Calculations on HfMoV (space group Imma, orthorhombic) with r2SCAN yield an interband imaginary permittivity ε″ at 3 eV of 21 and an interband imaginary permittivity ε″ at 5 eV of 11. Calculations on Ni2Zn (space group P-3m1, trigonal) with r2SCAN yield an interband imaginary permittivity ε″ at 3 eV of 8.5 and an interband imaginary permittivity ε″ at 5 eV of 7.5. Calculations on AgCaCu (space group P21/c, monoclinic) with r2SCAN yield an interband imaginary permittivity ε″ at 3 eV of 5.6 and an interband imaginary permittivity ε″ at 5 eV of 3.3. With r2SCAN, we obtain for FeNi3Zn2 (space group P4/mmm) an interband imaginary permittivity ε″ at 0.5 eV of 73, an interband imaginary permittivity ε″ at 0.75 eV of 102, an interband imaginary permittivity ε″ at 1 eV of 40, an interband imaginary permittivity ε″ at 1.25 eV of 33, an interband imaginary permittivity ε″ at 1.5 eV of 23 and an interband imaginary permittivity ε″ at 2 eV of 17. With r2SCAN, we obtain for IrMgPdSn (space group F-43m, cubic) an interband imaginary permittivity ε″ at 3 eV of 9.1 and an interband imaginary permittivity ε″ at 5 eV of 6.3. With r2SCAN, we obtain for Ca3AuAl3Sn2 (space group P-62m) an interband imaginary permittivity ε″ at 3 eV of 15 and an interband imaginary permittivity ε″ at 5 eV of 4.9. With r2SCAN, we obtain for PrRu4P12 (space group Im-3) an interband imaginary permittivity ε″ at 3 eV of 13 and an interband imaginary permittivity ε″ at 5 eV of 17. With r2SCAN, we obtain for InLuRh (space group Pnma, orthorhombic) an interband imaginary permittivity ε″ at 0.5 eV of 65, an interband imaginary permittivity ε″ at 0.75 eV of 46, an interband imaginary permittivity ε″ at 1 eV of 33, an interband imaginary permittivity ε″ at 1.25 eV of 27, an interband imaginary permittivity ε″ at 1.5 eV of 24 and an interband imaginary permittivity ε″ at 2 eV of 16. With r2SCAN, we obtain for Ir9TiV2 (space group P4/mmm, tetragonal) an interband imaginary permittivity ε″ at 0.5 eV of 44, an interband imaginary permittivity ε″ at 0.75 eV of 46, an interband imaginary permittivity ε″ at 1 eV of 44, an interband imaginary permittivity ε″ at 1.25 eV of 60, an interband imaginary permittivity ε″ at 1.5 eV of 53 and an interband imaginary permittivity ε″ at 2 eV of 48. With r2SCAN, we obtain for TaZn (space group Cmme, orthorhombic) an interband imaginary permittivity ε″ at 0.5 eV of 56, an interband imaginary permittivity ε″ at 0.75 eV of 49, an interband imaginary permittivity ε″ at 1 eV of 46, an interband imaginary permittivity ε″ at 1.25 eV of 30, an interband imaginary permittivity ε″ at 1.5 eV of 26 and an interband imaginary permittivity ε″ at 2 eV of 22. With r2SCAN, we obtain for CaInPt2 (space group P63/mmc, hexagonal) an interband imaginary permittivity ε″ at 0.5 eV of 75, an interband imaginary permittivity ε″ at 0.75 eV of 59, an interband imaginary permittivity ε″ at 1 eV of 39, an interband imaginary permittivity ε″ at 1.25 eV of 22, an interband imaginary permittivity ε″ at 1.5 eV of 15 and an interband imaginary permittivity ε″ at 2 eV of 11. Calculations on ClSc (space group R-3m, rhombohedral) with r²SCAN+rVV10 yield an interband imaginary permittivity ε″ at 3 eV of 5.1 and an interband imaginary permittivity ε″ at 5 eV of 2.2. Calculations on PdSe6Zr2 (space group C2/m, monoclinic) with r²SCAN+rVV10 yield an interband imaginary permittivity ε″ at 0.5 eV of 8.5, an interband imaginary permittivity ε″ at 0.75 eV of 7.7, an interband imaginary permittivity ε″ at 1 eV of 9.6, an interband imaginary permittivity ε″ at 1.25 eV of 9.6, an interband imaginary permittivity ε″ at 1.5 eV of 8.2 and an interband imaginary permittivity ε″ at 2 eV of 8.7. Calculations on La8Sb3SeTe4 (space group R-3m, rhombohedral) with r²SCAN+rVV10 yield an interband imaginary permittivity ε″ at 0.5 eV of 12, an interband imaginary permittivity ε″ at 0.75 eV of 3.1, an interband imaginary permittivity ε″ at 1 eV of 1.4, an interband imaginary permittivity ε″ at 1.25 eV of 1.1, an interband imaginary permittivity ε″ at 1.5 eV of 1.6 and an interband imaginary permittivity ε″ at 2 eV of 4.3. With r2SCAN, we obtain for BPd4Sn (space group Cmc21, orthorhombic) an interband imaginary permittivity ε″ at 3 eV of 9.8 and an interband imaginary permittivity ε″ at 5 eV of 7.3. With r2SCAN, we obtain for Pd14AlSn (space group P4/mmm) an interband imaginary permittivity ε″ at 3 eV of 10 and an interband imaginary permittivity ε″ at 5 eV of 5.2. Calculations on Ag6Ba2GaMg (space group R-3m, rhombohedral) with r2SCAN yield an interband imaginary permittivity ε″ at 3 eV of 5.4 and an interband imaginary permittivity ε″ at 5 eV of 3.8. With r2SCAN, we obtain for Al4PdPtY2 (space group Amm2, orthorhombic) an interband imaginary permittivity ε″ at 0.5 eV of 36, an interband imaginary permittivity ε″ at 0.75 eV of 29, an interband imaginary permittivity ε″ at 1 eV of 19, an interband imaginary permittivity ε″ at 1.25 eV of 17, an interband imaginary permittivity ε″ at 1.5 eV of 27 and an interband imaginary permittivity ε″ at 2 eV of 20. Calculations on Al2Ba3In2 (space group C2/m, monoclinic) with r2SCAN yield an interband imaginary permittivity ε″ at 0.5 eV of 29, an interband imaginary permittivity ε″ at 0.75 eV of 25, an interband imaginary permittivity ε″ at 1 eV of 21, an interband imaginary permittivity ε″ at 1.25 eV of 19, an interband imaginary permittivity ε″ at 1.5 eV of 18 and an interband imaginary permittivity ε″ at 2 eV of 12. Calculations on AgAu4La2Si3 (space group P-4m2, tetragonal) with r2SCAN yield an interband imaginary permittivity ε″ at 3 eV of 12 and an interband imaginary permittivity ε″ at 5 eV of 7.1. With r2SCAN, we obtain for HfZrCS (space group P63mc) an interband imaginary permittivity ε″ at 3 eV of 8.6 and an interband imaginary permittivity ε″ at 5 eV of 8.5. Calculations on TbNi2P2 (space group I4/mmm) with r2SCAN yield an interband imaginary permittivity ε″ at 0.5 eV of 17, an interband imaginary permittivity ε″ at 0.75 eV of 25, an interband imaginary permittivity ε″ at 1 eV of 32, an interband imaginary permittivity ε″ at 1.25 eV of 29, an interband imaginary permittivity ε″ at 1.5 eV of 19 and an interband imaginary permittivity ε″ at 2 eV of 13. Calculations on Ag6CaGe2 (space group P4/mmm, tetragonal) with r2SCAN yield an interband imaginary permittivity ε″ at 0.5 eV of 49, an interband imaginary permittivity ε″ at 0.75 eV of 39, an interband imaginary permittivity ε″ at 1 eV of 28, an interband imaginary permittivity ε″ at 1.25 eV of 24, an interband imaginary permittivity ε″ at 1.5 eV of 20 and an interband imaginary permittivity ε″ at 2 eV of 14. Calculations on Ag2CaGe (space group P4/nmm, tetragonal) with r2SCAN yield an interband imaginary permittivity ε″ at 3 eV of 9.0 and an interband imaginary permittivity ε″ at 5 eV of 5.6.